wurtzite aluminum nitride, B–Mg complex (B_Al–Mg_Al), charge +1, spin 1, about Cs symmetry, nucleus: Al with 4 N at 1.87 to 1.92 Å, 1.92 Å from the atom with the most spin; HSE06; quadrupole coupling eQVzz/h of ²⁷Al: 5.57 MHz; field-gradient asymmetry η: 0.06; net spin on the atom (in its Voronoi cell): 0.002 electrons; net s spin on the atom (in its PAW sphere): -0.003 electrons; net p spin on the atom (in its PAW sphere): -0.005 electrons; net d spin on the atom (in its PAW sphere): 0.004 electrons
pristine platinum (111) substrate, C atom (in C2H5Zn; bonded to 3 H and C) of the adsorbed product of the step ZnEt2 → ZnEt* + Et*, surface coverage 0.94 nm⁻²; RPBE ΔSCF on r²SCAN+rVV10 geometries (remark: not checked against measurements; the program warned about the relaxation's electronic state; the product may have lower forms); core-level C 1s binding-energy shift (relative to C bonded to 3 H and C in gaseous ZnEt2, after adding the adsorbate-free surface's work function): -1.01 eV
bare Cu2O(111), ordered monolayer of the carboxylic acid C8H8O2 (R-COOH → RCOO* + H*, R = benzyl, H* on a surface anion), 4.84 molecules per nm², 3 per cell; optB88-vdW on rev-vdW-DF2 geometries (remark: this kind of calculation missed its lab check; such changes were mostly too negative; a non-stoichiometric surface may be more stable; not every molecule is bonded to the surface; protons moved, so the layer isn't quite the equation's product; includes a rearrangement of the surface); change in work function on coating (the step in the vacuum level, with no band bending): -1.22 eV
non-crystalline In–Ga–Zn oxide with [In]:[Ga]:[Zn] = 1:1:4, Zn atom (neighbours O at 1.89, 1.90 and 1.91 Å; nearest metal Ga at 3.16 Å; 2.19 Å from the defect) at an O vacancy (charge +2; the missing O was bonded to 2 In and 2 Zn; nearest metals Zn at 2.2 Å, Zn at 2.2 Å, Ga at 2.7 Å, In at 2.8 Å and In at 2.9 Å); r²SCAN (remark: such values missed their lab check; a learned potential made the glass); quadrupole coupling C_Q of ⁶⁷Zn: 51.7 MHz; field-gradient asymmetry η: 0.26
beta-Ga2O3 (C2/m), Os on Ga's site, charge +1, spin 1, on the Ga site with 6 O at a mean 2.00 Å, about Cs symmetry, nucleus: O with 2 Ga at 1.86 to 1.97 Å and 1 Os at 1.99 Å, 1.99 Å from the atom with the most spin, mean of 2 alike; HSE06; principal ¹⁷O hyperfine value (smallest in size): 1.44 MHz; principal ¹⁷O hyperfine value (middle in size): 2.76 MHz; principal ¹⁷O hyperfine value (largest in size): -18.5 MHz; core-polarization part of the isotropic ¹⁷O hyperfine coupling: 4.71 MHz
rock-salt TaC (Fm-3m), Ni migration by the vacancy mechanism, path: the lowest for long-range travel, on Ta's site, paired with a vacancy of Ta; GGA-PBEsol (remark: a rival form or path lies close; not checked against measurements); migration barrier at a hydrostatic volume change of -1.5%: 4.169 eV; migration barrier at a hydrostatic volume change of +1.5%: 3.729 eV
hydroxylated anatase TiO2(001) at a terminal OH coverage of 4.7 nm⁻², surface O atom (bonded to H and Ti, and to Ti of the adsorbate; donating an H bond to O; 0.2 Å below the adsorbate-free surface's top heavy atom) beside the adsorbed product of the step O-H* + TiF4 → O-TiF3* + HF, surface coverage 0.78 nm⁻²; r²SCAN on r²SCAN+rVV10 geometries (remark: the real surface's full reconstruction is left out; the product may have lower forms); Bader charge of O (ground state): -1.26 e; Bader charge of O (with the core hole, counting its charge): -0.82 e
3C-silicon carbide (F-43m), C–O complex (C_Si–O_C), 3C polytype, charge +1, spin 1/2, about C3v symmetry, nucleus: C with 4 Si at 1.88 to 1.89 Å, 4.4 Å from the atom with the most spin, mean of 3 alike; HSE06; isotropic ¹³C hyperfine coupling a: 23.8 MHz; axial ¹³C hyperfine coupling b (A∥ = a + 2b): 1.06 MHz; net spin on the atom (in its Voronoi cell): 0.013 electrons; net s spin on the atom (in its PAW sphere): 0.003 electrons; net p spin on the atom (in its PAW sphere): 0.006 electrons
diamond-cubic Ge (Fd-3m), Ga on Ge's site next to interstitial F, in its lowest form at each charge; r²SCAN; lowest principal value of the elastic dipole (positive if it expands the crystal) (charge 0): 4.5 eV; middle principal value of the elastic dipole (positive if it expands the crystal) (charge 0): 4.8 eV; highest principal value of the elastic dipole (positive if it expands the crystal) (charge 0): 13.5 eV
Si0.5Ge0.5(100), with OH on each dimer's Si and H on its Ge, on alternate sides of the row, B atom (bonded to 3 Cl, and to O of the surface) of intact adsorbed BCl3, coverage 0.82 per nm²; r²SCAN ΔSCF on r²SCAN+rVV10 geometries (remark: its lab check passed, but had no case like this; one random arrangement of the alloy); core-level B 1s binding energy (from the vacuum level of the adsorbate-free surface, calibrated to one measured line): 197.86 eV
N_O near the a-Al2O3/a-InGa3Zn2O8 interface, 0.7 Å into the amorphous Al2O3 from interface 1, at a site bonded to 3 Al, Fermi level at the VBM of amorphous InGa3Zn2O8, against N2 molecules and O2 molecules; r²SCAN (remark: one site in one model; not checked against measurements); formation energy (charge 0): 5.19 eV; formation energy (charge -1): 6.50 eV
Al(N(CH3)2)2(acac) adsorbed on Al-terminated NiAl(100), acac: acetylacetonate; r²SCAN+rVV10//rev-vdW-DF2 (remark: the same calculation in rev-vdW-DF2 missed its lab check); adsorption energy (negative if bound): -4.47 eV; formation energy (against Al(s), CH4(g), H2O(g), NH3(g) and H2(g)): 3.42 eV